DFT results

NdCr4Al8 [I4/mmm], (101) surface, ending in half a plane of Al over Al and Cr2Al2
functional: r2SCAN meta-GGA
WF: 4.38 eV

CsErZnSe3 [Cmcm, no. 63], Se vacancy, at (0, 0.38, 0.56), Wyckoff 8f
functional: HSE06 hybrid DFT
remark: further charges may be stable; 4f levels left out
(2+/1+) CTL above the VBM: 1.25 eV
(2+/1+) CTL below the CBM: 1.79 eV
(1+/0) CTL above the VBM: 1.30 eV
(1+/0) CTL below the CBM: 1.74 eV

SrCaSi [Pnma, no. 62], Sr antisite on the Ca site, at the defect's most favorable μ limit
functional: r2SCAN with HSE06 band edges
formation energy with the Fermi level at midgap: 0.06 eV

(Bi0.6335Sb0.3665)2Te3 [R-3m, no. 166], random alloy
functional: r2SCAN+rVV10
formation enthalpy: -0.22 eV/atom

Gd5Y3O12 [I212121, no. 24], (011) surface plane, top layer O, then GdO, from the bulk band edges
functional: r2SCAN meta-GGA
ionisation energy: 5.03 eV

2H-CuAlO2 [P63/mmc, no. 194], interstitial O, at the defect's most favorable μ limit
functional: r2SCAN with HSE06 band edges
remark: further charges may be stable
formation energy with the Fermi level at midgap: 2.00 eV

Tb2CuGe4O12 [P-1], (110) surface, ending in O over GeO, O and O, from the bulk band edges
functional: r2SCAN meta-GGA
remark: 4f levels left out
ionisation energy: 6.90 eV

CaPdPt2O6 [Cmmm, no. 65], (021) surface plane, top layer 2 O, then O
functional: r2SCAN meta-GGA
energy separation of unfilled surface states below the conduction-band bottom: 0.35 eV
mean of the two principal surface stresses (tension positive): 0.9 N/m